Crystal & System & Theory & Remark & Result \\
\hline
silicon (100)-(2×1) surface in which every dimer carries one NH$_{2}$ group and one hydrogen atom (NH$_{2}$ always on the same side of the row) & reaction Si-H* + SiMe3(NMe2) → Si-SiMe3* + HNMe2 (SiMe3(NMe2) = (dimethylamino)trimethylsilane), cell footprint 1.18 nm² & ωB97M-V//r²SCAN+rVV10 & not checked against measurements & reaction energy with the products still adsorbed, referenced to the separated reactants -0.29 eV; E(separated products) − E(separated reactants) 0.10 eV; byproduct desorption energy, E$_{des}$ 0.39 eV \\
Y–Si co-doped polar o-phase HfO$_{2}$ (Pca2_1) with Y on 12.5% and Si on 6.25% of cation sites, compensated by vacancies on 3.12% of O sites & fully relaxed Hf$_{26}$Y$_{4}$Si$_{2}$O$_{62}$ supercell, one special quasi-random structure & r²SCAN+rVV10 & the polar phase is strongly distorted & Q$_{Bader}$(Y), mean 2.26 e; Q$_{Bader}$(Hf), mean 2.72 e; Q$_{Bader}$(Si), mean 3.30 e; Q$_{Bader}$(O), mean -1.39 e \\